First-principles data

Formula	System	Theory	Result
the first transition state in the aqueous oxidation of the Ge-Ge bond of Ge(OH)3-GeH3 (a cluster model of germanium) by peracetic acid with HF	3 further explicit waters, etchant at 1 mol/L, its parts already together, multistep oxidation; at this point: Ge-F forms	B3LYP-D4/C-PCM	Ge-Ge distance (bond to the leaving group) 2.435 Å; magnitude of the imaginary frequency 77 cm-1; Ge-F distance (forming bond) 2.795 Å; angle between the forming bond and the bond to the leaving group 89 degrees
intermediate in the aqueous cleavage of the Ge-Ge bond of Ge(GeH3)2(OH)-GeH3 (a cluster model of germanium) by water (helped by H3PO4)	3 further explicit waters, etchant at 1 mol/L, direct path with no adduct; at this point: with the bond broken and a new group on the center	B3LYP-D4/C-PCM	Ge-Ge distance (bond to the leaving group) 4.245 Å
first intermediate in the aqueous cleavage of the Ge-Ge bond of GeH(OH)2-GeH3 (a cluster model of germanium) by HF with H3O⁺	3 further explicit waters, etchant at 1 mol/L, its parts already together, associative path; at this point: adduct	B3LYP-D4/C-PCM	Ge-Ge distance (bond to the leaving group) 2.432 Å; Ge-F distance (new bond) 2.151 Å; angle between the new bond and the bond to the leaving group 83 degrees
the transition state in the aqueous cleavage of the Ge-Ge bond of GeH3-GeH3 (a cluster model of germanium) by acid hydrolysis with H3O⁺	3 further explicit waters, etchant at 1 mol/L, direct path with no adduct; at this point: Ge-O forms, Ge-Ge breaks and 2 H transfers	B3LYP-D4/C-PCM	Ge-Ge distance (bond to the leaving group) 2.974 Å; magnitude of the imaginary frequency 1324 cm-1; Ge-O distance (forming bond) 2.076 Å; angle between the forming bond and the bond to the leaving group 170 degrees
intermediate in the aqueous cleavage of the Ge-Ge bond of GeH(OH)2-GeH3 (a cluster model of germanium) by acid hydrolysis with H3O⁺	3 further explicit waters, etchant at 1 mol/L, direct path with no adduct; at this point: with the bond broken and a new group on the center	B3LYP-D4/C-PCM	Ge-Ge distance (bond to the leaving group) 4.283 Å
third intermediate in the aqueous oxidation of the Ge-Ge bond of Ge(OH)3-GeH3 (a cluster model of germanium) by peracetic acid with HF	3 further explicit waters, etchant at 1 mol/L, its parts already together, multistep oxidation; at this point: adduct	B3LYP-D4/C-PCM	Ge-Ge distance (bond to the leaving group) 2.456 Å; Ge-F distance (new bond) 1.862 Å; angle between the new bond and the bond to the leaving group 97 degrees